Simulation summary

compound, space group, system, method, remark, result
amorphous InGaZnO4 (cooled at 3 K/ps), -, "In atom (bonded to 6 O; 2.75 Å from the defect) at interstitial H (charge +1; as a hydroxyl; nearest metals Zn at 2.6 Å, Ga at 2.6 Å, Zn at 2.7 Å, In at 2.8 Å and In at 3.2 Å)", r2SCAN, "such values missed their lab check, which had only other elements; a learned potential made the glass; includes a lasting rearrangement of the glass", quadrupole coupling C_Q of ¹¹⁵In 208 MHz; field-gradient asymmetry η 0.30
CO adsorbed on Ru(10-15), -, cell cross-section 1.35 nm^2, rev-vdW-DF2, "the surface itself rearranges; a forced packing, past saturation", work function (18.5 per nm²) 6.25 eV; mean Bader charge per adsorbate (18.5 per nm²) -0.28 e
RhF* → Rh* + F* on B-precovered Rh(111) (23.8 B/nm²), -, cell cross-section 1.01 nm^2, RPBE//rev-vdW-DF2, this method puts whole depositions too far uphill; the surface itself rearranges; a bond is so stretched that an adsorbate may be little more than its pieces; the layer rearranges into a lower form than its reference; an adsorbed state may be short-lived; the layer has a lower arrangement that the search missed, reaction energy (each species adsorbed separately) -1.66 eV
single oxygen vacancy near the interface between (100)-oriented orthorhombic Hf0.5Zr0.5O2 and the amorphous SiO2 beneath it, -, "0.7 Å into the orthorhombic Hf0.5Zr0.5O2 from interface 1, total charge 0, reaction: the O vacancy + H2 → 2 H on its cations", r²SCAN+rVV10, one path at one site in one model; the H2 is bound to the site; not checked against measurements, energy of the final state relative to the neutral site alone and H2 in the gas -1.47 eV
MoCl4 adsorbed on Mo(110) precovered with 5.3 Cl per nm², -, 1.12 nm² cell, r²SCAN+rVV10//rev-vdW-DF2, "the same calculation in rev-vdW-DF2 missed its lab check on clean surfaces; the layer rearranges into a higher form than its reference, and a lower one may exist; it may split as it lands", adsorption energy (negative if bound) -4.49 eV
gas-phase reaction Zr(NHMe)4 → ZrH(NHMe)3 + HN=CH2, -, -, PBE0-D3(BJ), not checked against measurements, reaction enthalpy at 298 K 211.3 kJ/mol; reaction entropy at 298 K and 1 bar 148 J/(mol K)
amorphous HfO2 slab bearing 6.7 OH per square nanometer of surface, -, "band of the O-H stretch of OH bonded to two Hf (the 2nd highest in wavenumber of 3 such; 2 modes per cell), supercell cross-section 1.2 nm²", PBEsol, "not checked against measurements; one small patch, and a learned potential made the glass; rough, from few k-points", "infrared intensity (per cell, summed over both in-plane directions) 54 km/mol"
gas-phase DEA reaction VCl3I + e⁻ → VCl3 + I⁻, -, -, CCSD(T)//ωB97X-D3(BJ), not checked against measurements; some of this molecule's thresholds have a large triples correction, thermochemical threshold energy at 0 K -1.08 eV
single gas-phase pair of neutral Fe and Cu atoms, -, "state: lowest found, energy reference: free atoms", scalar-relativistic PBE0, not checked against measurements, interaction energy (2 Å apart) -0.629 eV
wz-Al0.67Sc0.33N with a cation-site In concentration of 4.17%, -, "zero pressure, single Al30Sc16In2N48 SQS realization, lowest switching path found with all atoms free to move independently, 48 f.u.", LDA, not checked against measurements, switching barrier 64.8 meV per formula unit
reaction in water of the HF2⁻ anion with the silicon nitride model compound Si(NH2)2F-NHSiH3 to break the Si–N bond, -, "1 further explicit water, etchant at 1 mol/L, an alternative to the lowest path found, associative path", LC-ωPBE-D3(BJ)/SMD//B3LYP-D4, "this method missed its lab check; with so few waters the separated reactants lie too high, so the etchant seems too reactive; ωB97M-V's Si-N barriers are far below those from measured etch rates", Gibbs energy barrier at 25 °C (largest rise from the reactants or any minimum reached first) 50.1 kJ/mol
the gas-phase reaction PtMe2(PMe3)2 → PtMe2(PMe3) + PMe3, -, -, a collision-limit estimate on PBE0-D3(BJ), not checked against measurements, log10 of an upper bound on the high-pressure rate constant in s⁻¹ (200 °C) -1.0; log10 of an upper bound on the high-pressure rate constant in s⁻¹ (300 °C) 2.7; log10 of an upper bound on the high-pressure rate constant in s⁻¹ (400 °C) 5.2
pristine Cu(111) compared to a-SiO2 with a surface OH density of 4.1 per nm², -, "initial uptake of tetrakis(dimethylamido)titanium with no inhibitor, p_precursor = 10 Pa", transition-state theory on r²SCAN+rVV10 (no better than guessing on published processes), "this method missed its lab check on sticking probabilities; first steps on ideal surfaces, not a film's selectivity; one patch of a glass that a learned potential made; the slab has a lower form; this approach missed its lab check on selectivity; uptake on Cu(111) may be too high; uptake on SiO2 may be too high", log10 of the uptake rate on Cu(111) over that on SiO2 (150 °C) -0.6; log10 of the uptake rate on Cu(111) over that on SiO2 (250 °C) -2.0; log10 of the uptake rate on Cu(111) over that on SiO2 (350 °C) -2.3
solid B3N3H3Br3 (SMILES BrB1NB(Br)NB(Br)N1), -, "molecular crystal, space group Pnma, 4 formula units per primitive cell", r²SCAN-D4//rev-vdW-DF2, the same calculation in rev-vdW-DF2 missed its lab check on differences between like compounds, static sublimation energy (no vibrations) 84.2 kJ/mol; sublimation enthalpy at 298 K 80.5 kJ/mol; D4 dispersion part of the static sublimation energy 45.0 kJ/mol
W_Ga-H complex near the a-Al2O3/a-InGa3Zn2O8 interface, -, at a depth of 6.3 Å in amorphous InGa3Zn2O8 from interface 1, TASK, one site in one model; shallow levels aren't counted; includes a wider rearrangement of the stack, stable charge with the Fermi level at the VBM of amorphous InGa3Zn2O8 4 e; stable charge with the Fermi level at the CBM of amorphous InGa3Zn2O8 3 e
gas-phase reaction SiH2(py) → SiH2 + pyridine, -, py: pyridine, CCSD(T)//PBE0-D3(BJ), not checked against measurements, bond dissociation enthalpy at 298 K 125.3 kJ/mol
the gas-phase dissociative ionization e⁻ + GaMe(NMe2)2 → GaMe(NMe2) + NMe2⁺ + 2 e⁻, -, -, r²SCAN-D4//ωB97X-D3(BJ), "not checked against measurements; a ground state's spin is unsure; the ion is taken intact, though it has a lower isomer", thermochemical threshold energy at 0 K 11.53 eV
pristine W(110), -, "inhibitor layer of benzoic acid (bound by PhCOOH → C7H5O2* + ½ H2), simulation cell cross-section 1.48 nm²", RPBE//r²SCAN+rVV10, r2SCAN+rVV10 missed its lab check on layers' densities and losses, reaction energy per added molecule (from 0 to 0.7 per nm²) -1.72 eV; reaction energy per added molecule (from 0.7 to 1.3 per nm²) -1.83 eV; reaction energy per added molecule (from 1.3 to 2 per nm²) -1.70 eV; reaction energy per added molecule (from 2 to 2.7 per nm²) 0.72 eV
amorphous In-Ga-Zn-O (In:Ga:Zn = 2:1:2), -, "O atom (bonded to 3 In; 3.28 Å from the defect) at an O vacancy (charge +2; the missing O was bonded to 3 In and 1 Zn; nearest metals In at 2.1 Å, Zn at 2.1 Å, In at 2.3 Å, In at 2.7 Å and In at 3.3 Å)", LAK on r²SCAN geometries, such values missed their lab check; a learned potential made the glass, quadrupole coupling C_Q of ¹⁷O 5.63 MHz
Si–Si bond breaking by HF attack on SiH(OH)2-SiH3 in water (cluster model for Si), -, "3 additional explicit waters, etchant concentration 1 mol/L, associative mechanism, alternative to the lowest-energy path located", ωB97M-V/SMD//B3LYP-D4, this method missed its lab check, Gibbs energy barrier at 25 °C (largest rise from the reactants or any minimum reached first) 77.5 kJ/mol
interstitial H near the interface of amorphous HfO2 on amorphous Al2O3, -, "1.9 Å into the amorphous Al2O3 from interface 2, bonded to 1 O at charge +1, bonded to 2 Hf at charge -1", HSE06, "one site in one model; a metastable level; the H stays a proton, with its electrons on the stack's own atoms; this method missed its lab check", transition level above valence band of amorphous HfO2 (+1/0) 4.46 eV; transition level below conduction band of amorphous HfO2 (+1/0) 1.10 eV; transition level above valence band of amorphous Al2O3 (+1/0) 4.29 eV; transition level below conduction band of amorphous Al2O3 (+1/0) 1.15 eV
tungsten carbide, No. 187, H at a vacancy trap on the C sublattice, RPBE on rescaled r²SCAN geometries, not checked against measurements, log10 of the vacancies per host atom needed to trap half of the H (100 °C) -6.6; log10 of the vacancies per host atom needed to trap half of the H (400 °C) -4.0; log10 of the vacancies per host atom needed to trap half of the H (800 °C) -2.9
"Br2(ads) on TiN(111) with NH termination, one NH on every next nitrogen lattice site", -, "coverage 1.08 per nm², reacted: split into Br (on Ti) and Br (unbound), 1 Br-Br bond opened", r²SCAN+rVV10, an idealized termination, "shortest bond from adsorbate Br to surface Ti 2.35 Å; shortest hydrogen bond (N-H···Br, from the surface's H to the acceptor) 2.24 Å"
gas-phase bond cleavage of the NiI cation yielding Ni + I⁺, -, -, ωB97M-V//ωB97X-D3(BJ), "not checked against measurements; includes a large, rough spin-orbit shift; the double hybrid and the other functionals disagree; a ground state's spin is unsure", dissociation energy at 0 K 4.69 eV
fluorine substituting for oxygen in amorphous indium gallium oxide with In:Ga = 1:2, -, "parent site O, CN = 3: Ga (1.84 Å), In (2.11 Å), In (2.19 Å)", HISS, a learned potential made the glass; not checked against measurements; one site in one model, "reaction energy of filling the O vacancy (negative if favourable) (from ½F2, charge 0 when empty and +1 when filled, Fermi level at the conduction band minimum) -3.97 eV; reaction energy of filling the O vacancy (negative if favourable) (from ½F2, charge +2 when empty and +1 when filled, Fermi level at the conduction band minimum) -6.06 eV"
tetragonal (P42/nmc) Hf0.5Zr0.5O2 with La on 12.5% of the cation sites and compensating vacancies on 3.12% of the O sites, -, "clamped to the polar phase's (111) plane at 0% biaxial strain, in its own lowest orientation, one quasi-random Hf14Zr14La4O62 cell", PBEsol, "not checked against measurements; the tetragonal cell is distorted, and is tetragonal only on average", shortest edge of the pseudocubic cell 5.159 Å; middle edge of the pseudocubic cell 5.160 Å; longest edge of the pseudocubic cell 5.172 Å
"freestanding Hf0.5Zr0.5O2 membrane with (-111) faces and 6 cation layers, derived from the monoclinic P21/c polymorph", -, "Hf and Zr in alternate planes, bare, doped with 2 Gd for Hf and 1 O vacancy per 44 Å² cell, dopants in the second cation layer", r²SCAN+rVV10, not checked against measurements; includes a move of the O vacancy to the surface, mean effective coordination number of Gd 7.15; mean bond length of Gd 2.314 Å; mean Bader charge of Gd 2.12 e; shortest distance from Gd to Gd 3.66 Å; shortest distance from Gd to O vacancy 4.54 Å; mean change in the bond vectors far from the dopants 0.08 Å
gas-phase dissociation ZnEt2(NHMe2)⁻ (in loosely held pieces) → ZnEt(NHMe2)⁻ (as loosely held pieces) + C2H5, -, -, ωB97M-V//ωB97X-D3(BJ), not checked against measurements; the ion is at best metastable; a dipole-bound anion wouldn't show in this basis, dissociation energy at 0 K 1.53 eV
Heusler ScPd2In, Fm-3m, r2SCAN structure, LAK + Boltzmann transport with a constant mean free path, not checked against measurements; the lattice has imaginary phonons at 295 K in one or more functionals, "transverse orbital magnetoresistance Δρ/ρ (averaged over three axes, with field times mean free path at 100 T nm) 0.90 %; transverse orbital magnetoresistance Δρ/ρ (averaged over three axes, with field times mean free path at 1000 T nm) 27 %; longitudinal orbital magnetoresistance Δρ/ρ (averaged over three axes, with field times mean free path at 100 T nm) 0.30 %; longitudinal orbital magnetoresistance Δρ/ρ (averaged over three axes, with field times mean free path at 1000 T nm) 8.4 %"
[In(C6H4NO2)(H2O)4]2+ cation in aqueous media, -, "octahedral, singlet, ligand bound by 1 carboxyl O and 1 ring N; ligand, in any protonation state: picolinate", ωB97M-V/SMD//B3LYP-D4 with no outer waters, -, intrinsic atomic orbital charge on In 1.68 e; intrinsic atomic orbital charge on the picolinate ligand -0.45 e; mean intrinsic atomic orbital charge per water ligand 0.19 e; intrinsic atomic orbital charge on the most positive H 0.450 e
NH4⁺-assisted Si–O cleavage by aqueous HF2⁻ in the Si(OH)2F-OSiH3 model of SiO2, -, "explicit solvation by 3 extra waters, 1 molar etchant in preassociated form, associative channel", LC-ωPBE-D3(BJ)/SMD//B3LYP-D4, this method missed its lab check, "Gibbs energy of the reactant complex relative to the separated reactants (25 °C) 8.3 kJ/mol; Gibbs energy of the first transition state relative to the separated reactants (Si-F forms and H transfer, 25 °C) 35.4 kJ/mol; Gibbs energy of the intermediate relative to the separated reactants (adduct, 25 °C) 17.3 kJ/mol; Gibbs energy of the second transition state relative to the separated reactants (Si-O breaks and H transfer, 25 °C) 47.4 kJ/mol; Gibbs energy of the product complex relative to the separated reactants (25 °C) 4.6 kJ/mol"
scandium trialuminide, No. 221, "Nb_Al at the (111) APB, R = 1/2[1-10]", r²SCAN (VASP), -, Bader charge of Nb (on the site nearest the fault plane) -0.5 e; shortest Nb-Al distance (on the site nearest the fault plane) 2.809 Å; displacement of Nb off its site (on the site nearest the fault plane) 0.08 Å; Bader charge of Nb (far from the fault) -0.4 e; shortest Nb-Al distance (far from the fault) 2.827 Å; displacement of Nb off its site (far from the fault) 0.01 Å